Calculated properties

Compound & Symmetry & Case & Theory & Remark & Result \\
\hline
titanium vanadium carbide (Ti$_{5}$VC$_{4}$) & C2/m & (11-2)-oriented surface & r²SCAN & - & work function Φ 3.78 eV \\
silver molybdate & Fd-3m & (311)-oriented surface & r²SCAN & - & E$_{surf}$ 0.50 J/m² \\
verbeekite (palladium diselenide) & - & (111)-oriented surface & r²SCAN & - & E$_{surf}$ 0.69 J/m² \\
intermetallic Ta$_{15}$Al & Pm-3m & - & r²SCAN & - & density ρ 15.86 g/cc; cohesive energy 7.71 eV atom⁻¹; total density of states (TDOS) at E$_{F}$ 1.133 per eV per atom \\
Ag$_{2}$GeHgS$_{2}$Se$_{2}$ & Pc & - & r²SCAN & - & net magnetization 0.00 μB/atom \\
iron(II) oxide & C2/c & - & r2SCAN+U+rVV10 & - & net magnetization 0.00 μB/atom \\
Cd$_{15}$Hg$_{8}$NbS$_{8}$Se$_{16}$ & P1 & - & r2SCAN+rVV10 & the magnetic order is undecided & net magnetization 0.04 μB/atom \\
NbV15P64 & C2 & - & r²SCAN & - & density ρ 3.54 g/cc; decomposition energy ΔE$_{d}$ (compound minus competing phases) 7 meV/atom; cohesive energy 4.11 eV atom⁻¹ \\
magnesium zirconate & R3c & - & r2SCAN+rVV10 & - & CB to CB+1 separation ΔE at the CBM k-point 0.21 eV; smallest separation ΔE$_{min}$ to the next band for near-edge hole states 0.00 eV; smallest principal effective mass of holes 3.89 m₀; effective hole mass m$_{h}$* along the direction of largest mass 6.39 m₀; depth of the highest opposite-spin valence state below the valence band maximum 0.00 eV; splitting between the top two valence bands at the VBM 0.12 eV \\
HgHfS2 & P2/m & (0001) surface & r2SCAN+rVV10 & - & E$_{surf}$ 0.20 J/m² \\
calcium aluminum silicide (Ca$_{2}$Al$_{3}$Si) & R-3m & (0001)-oriented surface & r²SCAN & - & r2SCAN-calculated energy of nondissociative adsorption of NH$_{3}$ -0.87 eV \\
Hf2Ag & I4/mcm & (332) surface & r2SCAN+rVV10 & - & work function Φ 4.13 eV \\
lanthanum oxyselenide & P-3m1 & - & r2SCAN+rVV10 & - & bulk modulus B 101 GPa \\
cesium tin sulfide (CsSn$_{4}$S$_{8}$) & R-3m & - & r2SCAN+rVV10 & - & volume per atom 31.5 Å^3/atom \\
CaFe2O4-type strontium yttrium oxide & - & Y-site Zn (Zn$_\text{Y}$) & r2SCAN, against HSE06's band edges & - & acceptor charge transition level referenced to the VBM 1.13 eV; energy separation between the deepest defect level and the nearest band edge 1.13 eV \\
NiCd15Sn16As24P8 & P1 & - & r2SCAN+rVV10 & - & density ρ 5.48 g/cc; decomposition energy ΔE$_{d}$ (compound minus competing phases) 26 meV/atom; cohesive energy 3.01 eV atom⁻¹; total density of states (TDOS) at E$_{F}$ 0.00 per eV per atom \\